According to DFT-r2SCAN, AlCoLu (R-3m) has a magnetization M of 0.0 μB per atom. At the DFT-r2SCAN level, Pd2EuP2 (I4/mmm) shows a magnetization M of 0.0 μB per atom. According to DFT-r2SCAN, VCr3N (P4/mmm) has a magnetization M of 0.3 μB per atom. At the DFT-r2SCAN level, Rh3In2Pb (P6/mmm) shows a magnetization M of 0.0 μB per atom.